First-principles data

Within LAK on r²SCAN geometries, an O atom (neighbours Ga at 1.87 Å (which has 3 O), Ga at 1.91 Å (4 O), In at 2.21 Å (5 O); 1.79 Å from the defect) at an O vacancy holding one H (charge 0; as H on metal; the missing O was bonded to 3 In and 1 Ga; nearest metals Ga at 1.7 Å, In at 2.0 Å, In at 2.3 Å, In at 2.5 Å and Ga at 3.4 Å) in amorphous-phase InGaZnO₄ (remark: not checked against measurements; a learned potential made the glass; this form is never the stable one in HSE06) is found to have an isotropic ¹⁷O hyperfine coupling of -74.0 MHz, a principal ¹⁷O hyperfine value (smallest in size) of -64.7 MHz, a principal ¹⁷O hyperfine value (middle in size) of -65.3 MHz and a principal ¹⁷O hyperfine value (largest in size) of -92.1 MHz.